Simulation summary

HSE06 predicts that ordered Cs0.5Rb0.5Na2P in Pmm2, no. 25 has a theoretical Eg of 0.8 eV.
HISS predicts that the (11-20) Ta2Nb2CN surface in P3m1, no. 156 (4.7 Å film) has a theoretical Eg of 0.0 eV.